Simulation summary

Ti6CN3 (space group P21/m) / r2SCAN / volume per atom: 11.1 A^3/atom
A15 Mo3Sn / PBEsol / E_form: 0.02 eV per atom
Eu3H (space group P63/mcm), (10-11) surface / r2SCAN / surface energy σ: 0.65 J m⁻²
Mo6Fe7 (0001) (space group R-3m) / r2SCAN (remark: on the Mo side of (0001), with the saddle 0.55 eV below the gas) / DFT-r2SCAN reaction barrier for H2 dissociation starting from the free molecule and clean surface: 0 eV
ZrCoGe (space group Pnma), (101) surface / r2SCAN / Ead (intact H2O, r2SCAN): -0.97 eV
CaS3 (space group P-421m), (221) surface / r2SCAN (remark: may be polar) / surface energy σ: 0.33 J m⁻²
Be2GeSiN4 (space group I-4) / r2SCAN+rVV10 (remark: no self-trapped carrier was found) / EST(h⁺): 0.00 eV
Sc5N4 (space group C2/m) / PBEsol / E_form: -1.88 eV per atom
NaLi2Bi (space group Fm-3m), (110) surface / r2SCAN+rVV10 / surface energy σ: 0.57 J m⁻²
gamma-Nb4N3 / r2SCAN / net spin moment: 0.00 μB per atom
TiNbC2 (space group C2/m) / r2SCAN / crystal density: 6.38 g/cc / cohesive energy per atom: 7.43 eV per atom / electronic DOS g(EF): 0.289 per eV per atom
In2HfF6 (space group P-3m1), against: water / G₀W₀@r2SCAN / theoretical fundamental band gap from G₀W₀: 2.80 eV